Ti3Ru2Pt (P4/mmm), (101) surface, 11.7 Å film | HISS | density of states within about 0.2 eV of the Fermi level 0.509 states/eV per atom
hexagonal Al3Co (P63/mmc) | r2SCAN+SOC | density of states within about 0.2 eV of the Fermi level 0.176 states/eV per atom
rhombohedral In2Mg2Sr2Ba (R-3m), (11-20) surface plane, 13.0 Å thick film | GGA-PBEsol | density of states within about 0.2 eV of the Fermi level 0.888 states/eV per atom
tetragonal NbTi2Ge2 (P4/mbm), (100) surface plane, 10.2 Å thick film | BEEF-vdW | density of states within about 0.2 eV of the Fermi level 0.900 states/eV per atom
cubic ordered Mg0.5Zn0.5La (Fm-3m), (110) surface plane, 13.4 Å thick film | r²SCAN | density of states within about 0.2 eV of the Fermi level 0.947 states/eV per atom
Co2Pd3Ni2 (R3m), (11-20) surface, 3.9 Å film | r²SCAN | density of states within about 0.2 eV of the Fermi level 0.805 states/eV per atom | spin polarisation near the Fermi level -65.64 % | largest spin moment on one atom 2.247 μB
monoclinic Pb3Li8 (C2/m), (110) surface plane, 12.1 Å thick film | GGA-PBEsol | density of states within about 0.2 eV of the Fermi level 0.276 states/eV per atom
trigonal Bi2NdLi3 (P-3m1) | WC | density of states within about 0.2 eV of the Fermi level 2.886 states/eV per atom | spin polarisation near the Fermi level 95.68 % | largest spin moment on one atom 3.306 μB